Calculated properties

[r²SCAN+rVV10] Si0.5Ge0.5(100)-2×1 capped with one F per dimer atom, etch step (*Si)2(*SiF)GeF + F2(g) → (*Si)(*SiF)GeF2 + *SiF (F2 breaking the Ge-Si back bond), initial bond lengths at one Ge site: Ge–F 1.74 Å, Ge–Si 2.40, 2.41, 2.46 Å, cell area 1.22 nm² (remark: one random arrangement of the alloy): Ge-F distance of the newly formed bond in the product = 1.72 Å, Si-F distance of the newly formed bond in the product = 1.63 Å
[HSE06-D3(BJ)//r²SCAN+rVV10] bare AlN (11-20) surface, reaction GaCl(g) → GaCl* (adsorption of a growth species), simulation box cross-sectional area: 1.07 nm2 (remark: not checked against measurements): adsorption energy (negative if bound) = -2.40 eV
[optB88-vdW//rev-vdW-DF2] the reaction SiH2N(CH3)2* → SiHN(CH3)2* + H* on Si-terminated Mo5Si3(110) (remark: not checked against measurements): reaction energy with each species adsorbed separately = -0.11 eV
[r2SCAN meta-GGA] fcc Rh Σ9 (221)[1-10] symmetrical tilt grain boundary with Cu impurity, X_Rh substitutional at the GB, distance to GB plane 0.6 Å, one X atom per 0.87 nm² (remark: this method missed its lab check): segregation energy ΔE_seg from a bulk Rh substitutional site (negative if bound) = -0.09 eV
[RPBE//rev-vdW-DF2] the reaction CHNH2* → CHNH* + H* on Ru/Si-terminated CsCl-type RuSi(110) (remark: not checked against measurements): reaction energy with each species adsorbed separately = 0.32 eV
[r²SCAN+rVV10] clean Ge(001)-2×1 at an in-plane strain of +1.5%, reaction Ge2H6(g) → GeH3* + GeH3* (dissociative adsorption; the two halves go to the two atoms of one dimer) at whichever two nearby dimer atoms give the lowest path (bare Ge and bare Ge), slab model with a 2.64 nm² lateral cell: Ge-Ge distance at the transition state (a bond that the reaction forms, shorter of two) = 2.80 Å, Ge-Ge distance at the transition state (a bond that the reaction forms, longer of two) = 3.49 Å, TS bond length of the Ge–Ge bond that is cleaved = 2.70 Å, lower bound on the imaginary frequency of the transition state = 134 1/cm
[r²SCAN + transition-state theory with a kT/h prefactor] host-network oxygen near the interface of a-InGaZnO4 covered by a-SiO2, 0.1 Å into the amorphous SiO2 from interface 2, total charge +1, reaction: O-H → H on another O, sought towards the channel's middle (remark: one path at one site in one model; not checked against measurements): log10 of the ZPE-corrected forward rate constant in s⁻¹ at 125 °C = 3.4, log10 of the ZPE-corrected forward rate constant in s⁻¹ at 400 °C = 7.5, log10 of the ZPE-corrected reverse rate constant in s⁻¹ at 125 °C = -3.3, log10 of the ZPE-corrected reverse rate constant in s⁻¹ at 400 °C = 3.5
[HSE06 ΔSCF on r²SCAN+rVV10 geometries] β-Si3N4(0001) (6.0 NH2/nm², 6.0 NH/nm²), Ta atom (in Cl3H2NTa; bonded to N and 3 Cl, and to N of the surface) of the adsorbed product of the step N-TaCl4* + NH3 → N-TaCl3(NH2)* + HCl (earlier: TaCl5 binds at N-H and loses Cl as HCl), surface coverage 0.67 nm⁻² (remark: its lab check passed, but had no case like this; its calibration, in a metal, may not carry over; the product may have lower forms; less sure for a transition metal in a compound): Ta 4f7/2 core ionization energy (relative to the vacuum level of the surface with no adsorbate, calibrated using one experimental peak) = 29.09 eV
[ωB97X-D3(BJ)] gaseous SiH3CH2CHCH2: dipole moment μ = 0.57 D
[RPBE//rev-vdW-DF2] SiH3N(C(CH3)(NCH(CH3)2))(CH(CH3)2) adsorbed on Co/Si-terminated CoSi2(110) (remark: the same calculation in rev-vdW-DF2 missed its lab check; some starts fell apart, so it may be short-lived): surface binding energy of the adsorbate, E_b (negative if bound) = 0.71 eV, reaction energy of formation from gaseous CH4, NH3, SiH4 and H2 = 9.02 eV
[HSE06 on r²SCAN+rVV10 geometries] freestanding (110)-oriented tetragonal ZrO2 (P42/nmc) thin film with a thickness of 6 cation layers, indices based on a 3.6 × 3.6 × 5.2 Å unit cell, +1.5% in-plane biaxial strain, no adsorbates, symmetry imposed (remark: not checked against measurements; keeps its phase only while its symmetry is held; the k-mesh can miss a band edge): E_vac − E_VBM averaged over both surfaces = 7.92 eV, electron affinity E_vac − E_C (avg. of both sides) = 3.41 eV, calculated band-gap energy (counting any surface states) = 4.52 eV
[transition-state theory on HSE06-D3(BJ)//r²SCAN+rVV10] amorphous Al2O3 film surface with an areal OH density of 7.2/nm², butyltrihydroxysilane adsorbed, supercell area 1.11 nm², p_gas = 10 Pa (remark: not checked against measurements; one patch of a glass that a learned potential made; the slab has a lower form): log10 of the fractional coverage of physisorbed or chemisorbed intact molecules in equilibrium with the gas at 250 °C, not counting reactions = 0.0
[r²SCAN ΔSCF] m-ZrO2(010) with TiN(001) top and bottom electrodes and 5.5 additional O atoms per nm², Zr atom (bonded to 8 O at 2.08 to 2.51 Å; 2.1 Å from the defect's centre; 3.1 Å into the monoclinic ZrO2(010) from the electrode's outer plane) at an O vacancy (2.0 Å into the monoclinic ZrO2(010) from the electrode's outer plane) in a stack (remark: atoms' shifts narrowly missed their lab check; one small model of the interface; includes a wider rearrangement of the stack; atoms move off their sites; the defect has rebonded away from its first site; without the defect, a final state screened by an electron from the metal, up to 1 eV under the poorly screened one; a final state screened by an electron from the metal, up to 1 eV under the poorly screened one): change in the same atom's Zr 3d binding energy on introducing the defect = 0.11 eV
[ωB97M-V//ωB97X-D3(BJ)] removal of one fluorine atom from an isolated YOF molecule to leave YO (remark: not checked against measurements): dissociation energy at 0 K = 6.00 eV
[optB88-vdW//rev-vdW-DF2] bond scission of adsorbed CH3C(CH)CHC(CH2)CH2 that gives CH3C(C)CHC(CH2)CH2* and H* on ruthenium (10-15) (remark: not checked against measurements): reaction energy with each species adsorbed separately = -0.51 eV
[transition-state theory with Eckart tunneling on CCSD(T)//ωB97X-D3(BJ)] the gas-phase ligand exchange NbCl5 + AlH(CH3)2 → NbHCl4 + Al(CH3)2Cl (remark: not checked against measurements; in ωB97M-V at 300 °C it's limited by collisions, so only an upper bound; overstated, as the saddle lies below the reactants; its basis overbinds saddles with such heavy atoms, so the barrier is probably too low): log10 k at 100 °C (high-pressure limit, k in cm³ molecule⁻¹ s⁻¹) = -9.5, log10 k at 200 °C (high-pressure limit, k in cm³ molecule⁻¹ s⁻¹) = -9.4, log10 k at 300 °C (high-pressure limit, k in cm³ molecule⁻¹ s⁻¹) = -9.4, log10 k at 400 °C (high-pressure limit, k in cm³ molecule⁻¹ s⁻¹) = -9.4
[RPBE//r²SCAN+rVV10] α-cristobalite SiO2(101) with 4.9 single silanols per nm², reaction O-H* + SiPh(OMe)3 → O-Si(OMe)3* + C6H6 (first ligand exchange), 1.63 nm² cell (remark: not checked against measurements): ΔE_ads before reaction (negative if bound) = 0.10 eV, reaction energy from separated reactants to separated products = -1.29 eV, pre-desorption reaction energy, from separated reactants to adsorbed products = -0.65 eV, desorption energy of the gaseous product = -0.64 eV
[HSE06 ΔSCF on r²SCAN geometries] amorphous InGaZnO4, In atom (neighbours O at 2.05, 2.08, 2.14, 2.14 and 2.21 Å; nearest metal Ga at 2.93 Å), defect-free, quenched sample 4 (remark: not checked against measurements; a learned potential made the glass): E_B(In 3d) − ⟨E_B(In 3d, defect-free film)⟩ = -0.38 eV
[r²SCAN+rVV10] substitutional Ti on the W site with an adjacent H adatom in freestanding single-layer 2H-WSe2 (remark: the same atoms are lower as another defect; such values missed their lab check): acceptor level (1−/0) above E_v = 0.56 eV, acceptor level (1−/0) below E_c = 1.14 eV, (0/-1) charge transition level relative to the vacuum level = -4.78 eV
[r²SCAN + transition-state theory] V_O+2H complex in a-GaZnO (Ga:Zn = 2:1), site average (remark: a learned potential made the glass; not checked against measurements): decimal logarithm of the per-second rate of the lowest-barrier step from two metal-bonded H to one metal-bonded H plus a hydroxyl group at 100 °C, charge 0 = -8.3, decimal logarithm of the per-second rate of the lowest-barrier step from two metal-bonded H to one metal-bonded H plus a hydroxyl group at 250 °C, charge 0 = -2.1, decimal logarithm of the per-second rate of the lowest-barrier step from two metal-bonded H to one metal-bonded H plus a hydroxyl group at 400 °C, charge 0 = 1.4
[r²SCAN-D4/SMD//B3LYP-D4 with no outer waters] aqueous conversion of [CrF(OH)3(H2O)2]⁻ (octahedral, quartet) to [CrF(OH)3(H2O)]⁻ (square pyramidal, quartet), water in the balanced reaction taken as liquid (remark: not checked against measurements): standard Gibbs energy difference (products − reactants) at 25 °C = 19.3 kJ/mol
[r²SCAN+rVV10] H/NiSi(010) (coverage 21.3 atoms nm⁻², clean starting surface, Pnma cell with b shortest), periodic surface cell, 1.13 nm² in area (remark: a rebuilt layer, which a real surface needn't reach; from a provisional projection; the starting surface has a lower form): initial-state average ICOHP of the back bonds to Si left unbroken, for surface Ni that gains 1 added H neighbours = -1.86 eV, mean ICOHP of the intact Ni–Si back bonds after modification, for surface Ni bonded to 1 added H = -2.04 eV
[PBEsol + harmonic transition-state theory on rescaled r²SCAN geometries and vibrations] Al1 Co1 (Pm-3m), Cl interstitial migration, HCl/H2 atmosphere at 1 bar per gas, treated as a dilute solid solution with no compound precipitation (remark: not checked against measurements; run without spin, though r2SCAN would give the crystal moments; the small cell strains the interstitial, raising its energy; the small cell strains the saddle, raising its energy): base-10 logarithm of the permeability in atoms per meter per second at 100 °C = -90.5, base-10 logarithm of the permeability in atoms per meter per second at 400 °C = -42.5, base-10 logarithm of the permeability in atoms per meter per second at 800 °C = -20.2
[ωB97X-D3(BJ)] gaseous Ge(OH)(acac), name: (acetylacetonato)(hydroxo)germanium: smallest germanium–oxygen internuclear separation (central atom to ligand) = 1.817 Å, maximum Ge–O distance (central atom to ligand) = 1.962 Å, minimum bond angle θ(O–Ge–O) = 88 deg, ∠(O–Ge–O)_max = 91 deg